low-density a-InGaZnO4 (ρ = 5.53 g/cm³), O atom (bonded to 1 Ga and 3 Zn; 2.73 Å from the defect) at an O vacancy holding two H (charge 0; as two H on metals; the missing O was bonded to 1 In, 1 Ga and 1 Zn; nearest metals Zn at 2.6 Å, In at 2.6 Å, Ga at 2.7 Å, Zn at 2.9 Å and Zn at 3.2 Å)
functional: r2SCAN
remark: not checked against measurements; a learned potential made the glass; with the core hole its sign may differ
initial-state chemical shift of the O 1s binding energy from its mean in the defect-free film: 0.69 eV
initial-state ΔBE(O 1s) vs. the same atom without the defect: 0.12 eV